First-principles data

crystal; space group; case; theory; remark; result
Co₃Ni; P6̄m2, hexagonal; -0.5% isotropic strain within the (0001) plane; DFT-LDA; -; "DOS within ~0.2 eV of EF 1.016 states/eV per atom; mean carrier speed at the Fermi energy 2.904 10⁵ m/s; spin polarisation of the electronic states near the Fermi level -57.40 %; maximum site-projected spin moment 1.507 μ_B; strain energy 0.873 meV per atom; average in-plane stress (tensile positive) -2.699 GPa"
LaCoZn₆; P4/mmm, tetragonal; -; HSE; not the ground state; "DOS within ~0.2 eV of EF 0.406 states/eV per atom; spin polarisation of the electronic states near the Fermi level -6.27 %; maximum site-projected spin moment 2.024 μ_B"
B2 VRu; Pm3̄m, cubic; -; BLYP; -; "DOS within ~0.2 eV of EF 1.966 states/eV per atom; mean carrier speed at the Fermi energy 2.702 10⁵ m/s"
La2AlO2; I4/mmm; on the lattice of La2InO2; GGA-PBEsol; -; DOS within ~0.2 eV of EF 1.016 states/eV per atom